Simulation summary

When the (11-20) surface of ferroelectric LiNbO3 (R3c) (7.8 Å film) is calculated with LDA, the ionization potential is 7.34 eV.
When the (010) surface of HfSnO4 (Cmmm) (10.2 Å film) is calculated with PBEsol, the ionization potential is 7.02 eV.
We ran HSE06 on the (11-20) surface of Al3As2Sb (P3m1) (8.3 Å film) and found that its ionization potential is 5.55 eV.
We ran PBE on a CuPt-ordered In0.5Ga0.5Sb(11-20) slab (11.4 Å film) and found that its ionization potential is 4.52 eV.
We ran LDA on a sheet of SnSb2S2Te2 (R3m) (2 layers) (remark: doubtful) and found that its ionization potential is 5.33 eV.
When a freestanding sheet of ordered GeTe0.75Se0.25 is calculated with PBEsol, the ionization potential is 4.37 eV.
We ran PBEsol on a GeSb2Te4(0001) slab (R-3m) (12.9 Å film) and found that its ionization potential is 4.30 eV.
As measured, PbS (Fm-3m) has an ionisation energy of 5 eV (photoemission threshold). We ran PBE on the (001) surface plane of galena (PbS) (Fm-3m) (15.0 Å film) and found that its ionization potential is 4.37 eV.
We ran PBE0@PBE on a GaInO3(0001) slab (R-3) (14.1 Å film) and found that its ionization potential is 7.85 eV.
We ran PBEsol on a Mg2Zn4S3Te3(010) slab (Cm) (6.2 Å film) and found that its ionization potential is 5.82 eV.
When As at the S position in a sheet of GaS (1 in 18) is calculated with HSE06@PBE, the ionization potential is 6.32 eV.
We ran r2SCAN on a (110) film of CsI (about 10 Å thick, with K for the outermost Cs) and found that its ionization potential is 5.45 eV.